DFT results

A-type La2O3, N_O, charge 0, spin 1/2, on the O site with 6 La at a mean 2.73 Å, about D3d symmetry, nucleus: La with 6 O at 2.35 to 2.73 Å and 1 N at 2.76 Å, 2.76 Å from the atom with the most spin, mean of 6 alike by DD-PBE0 on HSE06 geometries → net spin on the atom (in its Voronoi cell) 0.006 electrons
a-In–Ga–Zn–O with cation ratio In:Ga:Zn = 1:3:2, Ga atom (bonded to 4 O; 3.97 Å from the defect) at interstitial H (charge -1; as H on metal; nearest metals Zn at 1.6 Å, Ga at 2.2 Å, Zn at 2.7 Å, Ga at 2.9 Å and In at 3.0 Å) by LAK on r2SCAN geometries (remark: such values missed their lab check; a learned potential made the glass; usually not the lowest form at this charge) → quadrupole coupling C_Q of ⁷¹Ga -20.8 MHz
Al3 Pt2 (space group P-3m1), (0001)-oriented single crystal, current direction [11-20], completely diffuse boundary scattering at the surfaces by r2SCAN + a Boltzmann size-effect model (remark: not checked against measurements; its bulk resistivity comes from a calculation that missed its lab check) → thin-film resistivity at 295 K (5 nm thick) 14.8 μΩ cm, thin-film resistivity at 295 K (10 nm thick) 10.3 μΩ cm, thin-film resistivity at 295 K (20 nm thick) 7.75 μΩ cm
amorphous SiO2 with one OH group to six Si (modelled as Si36O75H6), reaction Si-O + H2O → Si-OH + H-O of one molecule with one Si-O bond, at one 1.62 Å bond picked as typical, with the attacked Si bonded to 4 O, and the leaving O to 2 Si at an angle of 142° to the bond by rev-vdW-DF2 on r2SCAN+rVV10 geometries (remark: the same calculation in r2SCAN+rVV10 missed its lab check on reaction energies; the glass is a bond-switching model) → reaction energy (from the free gas and the empty glass, negative if favourable) 0.17 eV
H-terminated 4H-SiC(0001) (one H per surface Si atom), etch step (*C)2SiF2 + HF(g) → (*C)SiF3 + *CH (HF breaking the Si-C back bond; once the site has reacted with 1 HF), periodic slab with a lateral area of 0.98 nm² by HSE06-D3(BJ)//r2SCAN+rVV10 (remark: on the hexagonally stacked one of this polytype's two terraces) → calculated gap of the thin slab with its surface states (before the step) 3.38 eV, highest occupied level of the slab (before the step, relative to vacuum) -6.77 eV, lowest unoccupied level of the slab (before the step, relative to vacuum) -3.40 eV, calculated gap of the thin slab with its surface states (at the transition state) 3.35 eV
C dangling bond (backed by three Si) with added NH2 near the interface of SiO2 on the polar faces of 4H-SiC, 0.9 Å from the SiO2/4H-SiC(000-1) C-face interface (interface 2), on the 4H-SiC side by r²SCAN (remark: one site in one model; shallow levels aren't counted; a lower structure may be missing) → stable charge with the Fermi level at the VBM of 4H-SiC 1 e, stable charge with the Fermi level at the CBM of 4H-SiC 0.00 e
wurtzite Ga0.75Sc0.25N containing 16.7 at.% yttrium relative to total cations, no applied stress, one SQS realization with cell contents Ga28Sc12Y8N48 by HSE06 on r2SCAN+rVV10 geometries (remark: this method missed its lab check) → calculated band gap (counting any defect levels) 3.4 eV
cyclo[C(CH2CH3)(Si)CHCHCHCH] adsorbate on the Ru/Si-terminated (110) facet of RuSi (CsCl type) by rev-vdW-DF2 → net Bader charge on the adsorbate 0.03 e, work function change on adsorption (one adsorbate per 0.97 nm²) -1.09 eV, highest harmonic wavenumber of the adsorbate 3095 cm-1
Nb (space group Im-3m), Ru hopping between interstitial positions by optB86b-vdW on r2SCAN geometries (remark: not checked against measurements) → solution energy at the highest saddle (against bulk Ru) 2.76 eV
reaction [Zn(H2O)6]²⁺ + HS⁻ ⇌ [Zn(HS)(H2O)4]⁺ + 2 H2O in aqueous solution, ligand, in any protonation state: sulfide by ωB97M-V/SMD//B3LYP-D4 with 12 explicit outer waters (remark: this method missed its lab check; the method's mean absolute error on like measurements is 1.8 log units) → log10 of the binding constant at 25 °C 5.9, standard Gibbs energy of reaction at 25 °C -33.4 kJ/mol
2H-MoS2, (O_S–W_Mo) defect complex, 2H polytype, at the measured lattice, charge 0, Cs symmetry, local vibrational mode: the 3rd highest of 3 by r²SCAN (remark: may lie within the host's longitudinal optical band) → share of the mode's kinetic energy (on the defect's O) 0.87, share of the mode's kinetic energy (on a Mo 2.08 Å from the defect's O, the higher in share of 2 such) 0.05, share of the mode's kinetic energy (on a Mo 2.08 Å from the defect's O, the lower in share of 2 such) 0.04, angle of the motion from the c axis (for the defect's O) 89 degrees
Ru(0001) (bare) versus SiOCH, represented by methylated amorphous SiO2 with 2.8 Si–CH3 and 1.4 OH per nm², initial uptake of tricarbonyl(2,3-dimethylbutadiene)ruthenium after the inhibitor bis(dimethylamino)dimethylsilane (100 Pa; a full layer wherever it stays), precursor supplied at 10 Pa by transition-state theory on rev-vdW-DF2//r2SCAN+rVV10 (no better than guessing on published processes) (remark: this method missed its lab check on sticking probabilities; first steps on ideal surfaces, not a film's selectivity; one patch of a glass that a learned potential made; the slab may have a lower form; this approach missed its lab check on selectivity; uptake on Ru(0001) may be too high; uptake on SiOCH may be too high) → log10 of the uptake rate on Ru(0001) over that on SiOCH (150 °C) 3.0, log10 of the uptake rate on Ru(0001) over that on SiOCH (250 °C) 2.4, log10 of the uptake rate on Ru(0001) over that on SiOCH (350 °C) 2.0